Simulation summary

We ran r2SCAN on InRuPa in C2/m and found that its states at Fermi level with spin-orbit coupling is 0.61 per eV per atom.
We ran r2SCAN on Sc3PS2 in P-3m1 and found that its states at the Fermi level per eV per atom of its element (Sc 3d) is 0.75, its states at the Fermi level per eV per atom of its element (P 3p) is 0.075 and its states at the Fermi level per eV per atom of its element (S 3p) is 0.065.
When TiAm2O4 in I4/mmm is calculated with r2SCAN+U, the wavelength (dip in reflectance) is 580 nm and the reflectance (dip in reflectance) is 9 %.
We ran r2SCAN+U on HoMnO3 in Pnma and found that its Curie temperature without 4f moments is 93 K, its mean field temperature without 4f moments is 148 K, its Curie Weiss temperature without 4f moments is 148 K, its magnon bandwidth is 40 meV, its spin wave stiffness is 33 meV Å² and its exchange stiffness is 0.96 pJ/m.
We ran r2SCAN+rVV10 on OsRb2Cl5F in I4mm and found that its distance to the next valence band of its spin is 0.48 eV.
When Zn2AgMgLa4 in R-3m is calculated with r2SCAN, the nearest neighbours (La–Ag) is 3.20 Å, the nearest neighbours (La–Zn) is 3.21 Å and the nearest neighbours (La–Mg) is 3.35 Å.
We ran HSE06 on Nb2NiMg2O8 in C2/c and found that its theoretical least direct gap is 4.83 eV.
When Cu2LaSrSi2 in P-3m1 is calculated with r2SCAN, the states at the Fermi level per eV per atom of its element (Sr 4d) is 0.15, the states at the Fermi level per eV per atom of its element (La 5d) is 0.28, the states at the Fermi level per eV per atom of its element (La 4f) is 0.057, the states at the Fermi level per eV per atom of its element (Cu 3d) is 0.11 and the states at the Fermi level per eV per atom of its element (Si 3p) is 0.46.